Calculated properties

1. methylated a-SiO<sub>2</sub> (SiOCH model) with 2.8 Si-CH<sub>3</sub> and 1.4 OH per nm², inhibitor layer of (diethylamino)trimethylsilane (bound by SiMe3(NEt2) + H* → SiC3H9* + C4H11N), supercell area of 1.45 nm²: HSE06-D3(BJ)//r²SCAN+rVV10 (remark: r2SCAN+rVV10 missed its lab check on layers' densities and losses; another form might fill its gaps; one patch of a glass that a learned potential made; the slab may have a lower form) θ<sub>sat</sub>, until sites run out or further molecules gain over 0.5 eV less than the first 0.7 molecules per nm²